Simulation summary

zinc-blende GeSi [F-43m], Ce on Ge's site / DD-RSH-CAM / minimum Ce–Si interatomic distance in charge state 0: 2.78 angstrom / off-center displacement of Ce (charge state 0): 1.21 angstrom